Computed values

r²SCAN predicts that Ni$_2$PdCd$_4$ (space group I4/mmm) has an electronic DOS in a window of about ±0.4 eV centered on the Fermi energy of 0.421 states/eV per atom.
r²SCAN gives a neutral vacant vanadium site (8-fold site) in V$_4$Mo$_3$Fe (space group P4/mmm) (supercell of 32 atoms) (remark: doubtful) an electronic DOS in a window of about ±0.4 eV centered on the Fermi energy of 0.774 states/eV per atom, a spin polarization P close to the Fermi level of 10.60 %, a net spin magnetic moment per cell of 1.163 Bohr magnetons and a max. atomic spin moment m$_s$ of 2.492 Bohr magnetons.